At the DFT (PBEsol) level, polar orthorhombic (Pca21) Hf0.5Zr0.5O2 with Al on 12.5% of the cation sites and Ta on 12.5% of the cation sites (no applied stress, random alloy modelled by one Hf12Zr12Al4Ta4O64 SQS, single-domain, axis convention: 1 the longest axis, 3 parallel to P on the fluorite-referenced branch) (remark: not checked against measurements) shows a C44 of 67 GPa, a C55 of 45 GPa and a C66 of 92 GPa.
At the r2SCAN on r2SCAN+rVV10 geometries level, a surface Cu atom (bonded to 9 Cu, and to Br of the adsorbate; level with the adsorbate-free surface's top heavy atom; one of 3 alike) beside reacted HBr (split into Br (on Cu) and H (on Cu)) on pristine copper (111) substrate (areal coverage of 1.14 per square nanometer) (remark: other products may be lower) shows an initial-state Bader charge of Cu (no core hole) of 0.10 e, a Bader charge on core-ionised Cu, counting the hole's positive charge of 0.60 e and a CLS_max − CLS_min for Cu 2p3/2 over like atoms (initial state) of 0.05 eV.
At the ωB97M-V//r2SCAN+rVV10 level, NH2 on the bare p(2×2)-reconstructed Si(100) surface with buckled dimers (undissociated, 0.85 molecules/nm²) (remark: the same calculation in r2SCAN+rVV10 missed its lab check) shows an electronic adsorption energy ΔE_ads, exothermic negative of -3.78 eV.
At the r2SCAN+rVV10 level, polar orthorhombic (Pca21) ZrO2 with Co on 3.12% of the cation sites and compensating vacancies on 1.56% of the O sites (no applied stress, one SQS realization with cell contents Zr31CoO63) shows a mean Z* of Co of 2.30 e, a mean Z* of Zr of 5.36 e and a mean Z* of O of -2.67 e.
At the r2SCAN + Boltzmann transport with a constant mean free path level, CaPtAs (space group I4_1md) (geometry optimized at the r²SCAN level) (remark: not checked against measurements) shows a [ρ(B) − ρ(0)]/ρ(0) (orbital, B ⊥ J, mean of three axes, Bλ = 100 T nm) of 3.9 %, a [ρ(B) − ρ(0)]/ρ(0) (orbital, B ⊥ J, mean of three axes, Bλ = 1000 T nm) of 82 %, an ordinary (orbital) longitudinal magnetoresistance averaged over three axes at a field–mean-free-path product of 100 T nm of 1.3 % and an ordinary (orbital) longitudinal magnetoresistance averaged over three axes at a field–mean-free-path product of 1000 T nm of 14 %.
At the rev-vdW-DF2 level, the reaction SiCl(CH3)3* → Si(CH3)3* + Cl* on Co(0001) (remark: not checked against measurements) shows a reaction energy for separately adsorbed reactants and products of -0.81 eV.
At the r2SCAN meta-GGA level, an O atom (bonded to 1 In, 1 Ga and 1 Zn; to 2 In, 1 Ga and 1 Zn without the defect; 3.28 Å from the defect) at an O vacancy holding one H (charge -1; as H on metal; the missing O was bonded to 3 In; nearest metals In at 2.0 Å, In at 2.6 Å, In at 2.9 Å, Zn at 3.1 Å and In at 3.6 Å) in low-density a-InGaZnO4 model with ρ = 4.75 g·cm⁻³ (remark: not checked against measurements; a learned potential made the glass; metals trap two of the electrons, and in HSE06 such forms are almost never as stable as charge +1; without the cell's charged background, about 0.2 eV higher per unit of positive charge; with the core hole its sign may differ) shows an initial-state ΔBE(O 1s) vs. the O mean in the defect-free film of 0.66 eV and an O 1s binding energy shift in the initial-state approximation, relative to the same atom without the defect of 0.10 eV.
At the r2SCAN meta-GGA level, the 13 non-hydroxyl O atoms (those within 4 Å of the defect) at interstitial H (charge -1; as a hydroxyl; nearest metals Ga at 2.4 Å, Zn at 2.6 Å, In at 2.8 Å, In at 2.9 Å and Ga at 3.2 Å) in amorphous mixed oxide of indium, gallium and zinc in the atomic proportions 1:4:1 (remark: not checked against measurements; a learned potential made the glass; metals trap two of the electrons, and in HSE06 such forms are almost never as stable as charge +1; without the cell's charged background, about 0.2 eV higher per unit of positive charge) shows an average defect-induced change in the initial-state O 1s binding energy of the same atoms of -0.13 eV.
At the r2SCAN meta-GGA level, an O atom (bonded to 2 In, 1 Ga and 1 Zn; 3.86 Å from the defect) at an O vacancy (charge 0; the missing O was bonded to 1 In, 1 Ga and 1 Zn; nearest metals Zn at 1.7 Å, In at 2.0 Å, Ga at 2.6 Å, Zn at 3.2 Å and Ga at 3.6 Å) in amorphous mixed oxide of indium, gallium and zinc in the atomic proportions 1:3:2 (remark: not checked against measurements; a learned potential made the glass; with the core hole its sign may differ) shows an initial-state ΔBE(O 1s) vs. the O mean in the defect-free film of 0.23 eV and an O 1s binding energy shift in the initial-state approximation, relative to the same atom without the defect of -0.21 eV.
At the r2SCAN meta-GGA level, wz-GaN with Sc on 16.7% of all cation sites, added plane by plane to adjacent (0001) layers (free of stress, Ga40Sc8N48 per cell, coherent 180° polarization switching through the hexagonal layered form) shows a ferroelectric polarization Ps along c, half of the total reversal 2P_s of 127.1 μC cm⁻².
According to transition-state theory on ωB97M-V//r2SCAN+rVV10 (no better than guessing on published processes), the initial uptake of methylsilane with no inhibitor on (100)-oriented Si substrate (2×1, every dimer atom bonded to one Cl) relative to an amorphous SiO2 substrate (4.1 OH/nm²) (precursor partial pressure 10 Pa) (remark: r2SCAN+rVV10 missed its lab check on sticking probabilities; first steps on ideal surfaces, not a film's selectivity; one patch of a glass that a learned potential made; the limits are for a further step that takes 1 s or no time; the slab has a lower form; this approach missed its lab check on selectivity; uptake on Cl-terminated Si may be too high) has a lower bound of the common logarithm of the Cl-terminated Si to SiO2 uptake-rate ratio at T = 400 °C of -8.9, a lower bound of the common logarithm of the Cl-terminated Si to SiO2 uptake-rate ratio at T = 500 °C of -9.4, a lower bound of the common logarithm of the Cl-terminated Si to SiO2 uptake-rate ratio at T = 600 °C of -9.8, a log10 uptake rate ratio (Cl-terminated Si/SiO2, 400 °C, upper bound) of -1.0, a log10 uptake rate ratio (Cl-terminated Si/SiO2, 500 °C, upper bound) of -0.8 and a log10 uptake rate ratio (Cl-terminated Si/SiO2, 600 °C, upper bound) of -0.6.
According to rev-vdW-DF2, N2_ad → 2 N_ad on Ir(211) (remark: not checked against measurements) has a reaction energy for separately adsorbed reactants and products of -0.30 eV.
According to DD-PBE0, Cl on O's site in amorphous In-Ga oxide (In:Ga = 1:2) (Fermi level at the conduction band minimum, against ½Cl2 and ½O2) (remark: a learned potential made the glass; not checked against measurements) has a site-to-site standard deviation of the formation energy in charge state +1 of 0.73 eV.
According to r2SCAN+rVV10 with HSE06 band edges, interstitial B in zinc-blende InSb (space group F-43m) (remark: a lower state may be missing; this method missed its lab check) has a highest stable defect charge state of 1 e and a minimum stable charge q_min of 0.00 e.
At the r2SCAN+rVV10 level, calcium and silicon co-doped AlN, hexagonal BN-like polymorph with planarity enforced, 8.33% and 8.33% of cation sites respectively (0% biaxial strain relative to the wurtzite phase's (0001) plane, one Al40Ca4Si4N48 SQS cell) (remark: not checked against measurements) shows an a-axis length of 3.141 angstrom and a cell parameter c of 4.475 angstrom.
At the harmonic transition-state theory on RPBE//rev-vdW-DF2 level, the reaction SiN(CH3)2* → N(CH3)2* + Si* on Si-terminated MnP-type RhSi(011) (axes b < a < c) shows a log10 k_fwd (s⁻¹) at 200 °C of 13.0, a log10 k_fwd (s⁻¹) at 300 °C of 13.1, a log10 k_fwd (s⁻¹) at 400 °C of 13.1 and a 300 °C reverse rate constant per site at unit coverages, log10(k/s⁻¹) of 8.2.
At the HSE06 on r2SCAN geometries level, an In atom (with a share of the trapped electrons; neighbours O at 2.18, 2.21, 2.24 and 2.30 Å; nearest metal Zn at 2.70 Å; 3.6 Å from the defect) at interstitial H (charge -1; as a hydroxyl; nearest metals Zn at 2.3 Å, Zn at 2.4 Å, Zn at 2.5 Å, Zn at 2.7 Å and Zn at 2.9 Å) in amorphous indium zinc oxide with an atomic In:Zn ratio of 1:3 (remark: such values missed their lab check, which had only other elements; a learned potential made the glass; it may ionize in a larger cell; metals trap two of the electrons, and in HSE06 such forms are almost never as stable as charge +1; includes a lasting rearrangement of the glass) shows a ¹¹⁵In C_Q of -126 MHz and an asymmetry parameter η of the electric field gradient tensor of 0.87.
According to DFT (PBEsol), rutile TiO2 with 2 Sc for Ti and 1 O vacancy in 8 formula units (lowest arrangement found, (101) film clamped to the lattice of MoO2, space group P1, the ideal rutile cell's axes) (remark: not checked against measurements; undoped rutile TiO2 comes out much too soft; includes local shifts around the defects) has an average polar displacement of Ti along a of 0.059 angstrom, a mean Ti polar displacement ⟨ub⟩ of 0.071 angstrom, a mean polar off-centring of titanium along the c axis of 0.000 angstrom and a formal-charge ionic polarization of 8.2 μC cm⁻².
At the PBEsol on HSE06 geometries level, N replacing O neighboring N replacing O in α-Al2O3 (space group R-3c) (charge -1, spin 1/2, about C1 symmetry, nucleus: N with 4 Al at 1.84 to 1.99 Å, part of the defect, 2.61 Å from the atom with the most spin) shows a ¹⁴N isotropic hyperfine coupling constant of 14.7 MHz, a ¹⁴N anisotropic hyperfine constant b (A∥ = a + 2b) of 14.6 MHz, a ¹⁴N NQCC of 2.51 MHz and a N↑ − N↓ in the atom's Voronoi cell of 0.295 electrons.
At the HSE06-D3//r2SCAN+rVV10 level, AlMe3/Ge(111):Cl with one Cl on every top Ge atom (undissociated, 0.80 molecules/nm²) (remark: not checked against measurements) shows an adsorption energy relative to half a TMA dimer in the gas phase of 0.12 eV.
At the r2SCAN+rVV10 level, the reaction MoCp2H2 → C10H11Mo* + H* (by C-H scission; MoCp2H2 = bis(cyclopentadienyl)dihydridomolybdenum) on clean (110) surface of molybdenum (in-plane cell area 1.12 nm²) (remark: not checked against measurements) shows an adsorbed-product state energy with respect to the isolated reactants of -3.77 eV.
At the r2SCAN meta-GGA level, ZrNiAl-type ScRuSi (geometry optimized at the r²SCAN level) shows a ballistic-limit conductance per cross-sectional area, current crossing the (0001) plane of 0.391 ×10¹⁵ S/m², a ballistic-limit conductance per cross-sectional area, current crossing the (10-10) plane of 0.0843 ×10¹⁵ S/m², a ballistic-limit conductance per cross-sectional area, current crossing the (11-20) plane of 0.0834 ×10¹⁵ S/m² and a ballistic-limit conductance per cross-sectional area, current crossing the (10-11) plane of 0.341 ×10¹⁵ S/m².
At the r2SCAN-D4//ωB97X-D3(BJ) level, the electron-induced heterolytic cleavage Ge(O)H → GeO⁺ + H⁻ in the gas phase (remark: not checked against measurements) shows a thermochemical threshold at 0 K of 11.05 eV.
According to rev-vdW-DF2, HCN* → CN* + H* on W(110) has a r(C···H) of the scissile bond in the transition structure of 1.61 angstrom, a TS imaginary mode frequency with a frozen slab (absolute value) of 1040 cm-1, a q_ads(TS), net Bader charge of -1.49 e and a zero-point energy correction to the forward activation energy of -0.16 eV.